First-principles data

Formula & Case & Functional & Remark & Fractional contribution of the defect's fluorine atom to the kinetic energy of the mode & Mode KE fraction on one Ga (2.01 Å from defect F) & Mode KE fraction on one Ga at 2.00 Å from defect F (higher of 2 values) & Lower of the kinetic energy distribution (KED) fractions for the 2 gallium atoms 2.00 Å from the defect's fluorine & Inclination to the c axis of the motion of the fluorine atom in the defect [°] \\
\hline
wurtzite GaN & complex of an In dopant on a Ga site and a F interstitial, charge -1, Cs symmetry, local vibrational mode: the 7th highest of 7 found about its light atoms, in a phonon gap & r²SCAN & further local modes may be missing & 0.51 & 0.09 & 0.06 & 0.06 & 24 \\